{"formula": "SrCa2Sb2", "sg": "P-3m1, no. 164", "case": "calculated at 600 K", "xc": "r2SCAN+rVV10", "frequency ω at which the normalized cumulative κL reaches 50% [1/cm]": 46, "frequency ω at which the normalized cumulative κL reaches 90% [1/cm]": 83}
{"formula": "CaMg6ZnO8", "sg": "P4/mmm, no. 123", "case": "calculated at 300 K", "xc": "r²SCAN", "lattice thermal conductivity [W/(m·K)]": 12, "isotopically pure lattice thermal conductivity [W/(m·K)]": 12, "lattice thermal conductivity of a polycrystal with 100 nm grains [W/(m·K)]": 6.4, "lattice thermal diffusivity [mm²/s]": 3.6, "isochoric heat capacity per unit volume [MJ/(m³ K)]": 3.22, "heat-capacity-weighted anharmonic linewidth-to-frequency ratio in percent": 2.1}